Simulation summary

Crystal & Space group & System & Method & Remark & Result \\
\hline
substitutional Be on the Ru site in amorphous Ru$_{50}$Ti$_{50}$ & - & mean across local environments, one per site & r2SCAN & not checked against measurements; a learned potential made the glass; sites were chosen for an easy hop of the host's atom & vacancy binding energy, E$_{b}$, with a neighbouring Ru vacancy (positive if attractive) -0.37 eV; ΔE‡ for the hop into a neighboring Ru vacancy 0.51 eV \\
Re & P6$_{3}$/mmc & C trapped at a vacancy, C 5-fold coordinated to Re, vacancy creation included, relative to C in diamond & r2SCAN & not checked against measurements & E$_{sol}$ (no ZPE) 2.79 eV \\